DFT results

With HSE06 on r2SCAN geometries, we obtain for a Ga atom (bonded to 4 O; to 5 O without the defect; 1.95 Å from the defect) at an O vacancy (charge +2; the missing O was bonded to 3 Ga and 1 Zn; nearest metals Ga at 1.9 Å, Ga at 2.3 Å, Zn at 2.5 Å, Ga at 2.8 Å and Ga at 3.0 Å) in amorphous Ga-Zn oxide (Ga:Zn = 5:1) (remark: such values missed their lab check; a learned potential made the glass; includes a lasting rearrangement of the glass) a ⁷¹Ga quadrupolar coupling constant C_Q of 13.9 MHz.
With HSE06 on r2SCAN geometries, we obtain for a Ga atom (bonded to 4 O; 3.22 Å from the defect) at an O vacancy holding one H (charge -1; as H on metal; the missing O was bonded to 1 Ga and 3 Zn; nearest metals Zn at 1.7 Å, Zn at 1.9 Å, Ga at 2.2 Å, Zn at 2.6 Å and Ga at 3.2 Å) in amorphous gallium zinc oxide with an atomic Ga:Zn ratio of 1:1 (remark: such values missed their lab check; a learned potential made the glass; metals trap two of the electrons) a ⁷¹Ga quadrupolar coupling constant C_Q of 16.0 MHz.
Calculations on a Ga atom (bonded to 5 O; 3.26 Å from the defect) at interstitial H (charge -1; as a hydroxyl; nearest metals Ga at 2.5 Å, Ga at 2.6 Å, Ga at 2.6 Å, In at 2.8 Å and In at 2.8 Å) in amorphous oxide with a metal composition of In:Ga:Zn = 3:2:1 with HSE06 on r2SCAN geometries (remark: such values missed their lab check; a learned potential made the glass; it may ionize in a larger cell; metals trap two of the electrons, and in HSE06 such forms are almost never as stable as charge +1; includes a lasting rearrangement of the glass) yield a ⁷¹Ga quadrupolar coupling constant C_Q of -24.5 MHz.
With LAK on r2SCAN geometries, we obtain for a Ga atom (bonded to 4 O; 2.68 Å from the defect) at interstitial H (charge +1; as a hydroxyl; nearest metals Ga at 2.5 Å, Ga at 2.5 Å, Ga at 2.7 Å, Ga at 2.9 Å and Ga at 3.1 Å) in glassy Ga<sub>2</sub>O<sub>3</sub> (remark: such values missed their lab check; a learned potential made the glass) a ⁷¹Ga quadrupolar coupling constant C_Q of -18.8 MHz.
With r²SCAN, we obtain for a Ga atom (neighbours O at 1.89, 1.89, 1.91, 2.00 and 2.07 Å; nearest metal Ga at 3.08 Å; 2.56 Å from the defect) at interstitial H (charge +1; as a hydroxyl; nearest metals Ga at 2.3 Å, Ga at 2.5 Å, Ga at 2.6 Å, In at 2.8 Å and In at 2.9 Å) in amorphous In-Ga oxide (In:Ga = 1:2) (remark: such values missed their lab check; a learned potential made the glass) a ⁷¹Ga quadrupolar coupling constant C_Q of 34.1 MHz and an asymmetry η<sub>Q</sub> of the quadrupole coupling tensor of 0.34.
With r2SCAN with semicore states, we obtain for a Ga atom (bonded to 5 O at 1.88 to 2.12 Å) in amorphous In-Ga-Zn oxide (In:Ga:Zn = 1:4:1) (defect-free, quenched sample 4) (remark: such values missed their lab check; a learned potential made the glass; the sign means little, as η is near 1) a ⁷¹Ga quadrupolar coupling constant C_Q of -11.2 MHz.
With r²SCAN, we obtain for a Ga atom (bonded to 4 O; 3.73 Å from the defect) at an O vacancy holding two H (charge +2; as one H on metal and a hydroxyl; the missing O was bonded to 1 In and 2 Ga; nearest metals Ga at 1.8 Å, Ga at 1.9 Å, In at 2.5 Å, Ga at 3.2 Å and Ga at 3.6 Å) in amorphous In-Ga oxide (In:Ga = 1:5) (remark: such values missed their lab check; a learned potential made the glass) a ⁷¹Ga quadrupolar coupling constant C_Q of 24.7 MHz and an asymmetry η<sub>Q</sub> of the quadrupole coupling tensor of 0.23.
With r²SCAN, we obtain for a Ga atom (with a share of the trapped electrons; neighbours O at 1.86, 1.90 and 1.91 Å; nearest metal In at 2.70 Å; 1.71 Å from the defect) at an O vacancy with one H 2.9 Å away (charge -1; as H on metal; the missing O was bonded to 2 In, 1 Ga and 1 Zn; the metals nearest to the vacant site are In at 1.4 Å, Ga at 1.7 Å, In at 2.5 Å, Zn at 2.5 Å and In at 3.6 Å) in amorphous oxide with a metal composition of In:Ga:Zn = 3:1:1 (remark: such values missed their lab check; a learned potential made the glass; metals trap two of the electrons, and in HSE06 such forms are almost never as stable as charge +1) a ⁷¹Ga quadrupolar coupling constant C_Q of 13.0 MHz and an asymmetry η<sub>Q</sub> of the quadrupole coupling tensor of 0.68.